{"formula": "cooperite (platinum(II) sulfide)", "case": "+2% biaxial strain in the (001) plane", "xc": "GFN1-xTB (tight binding)", "remark": "doubtful: it relaxed to a cell whose proportions differ from the given one's by over 8%", "lowest zone-center optical phonon frequency (negative if imaginary) [cm^-1]": 76.80}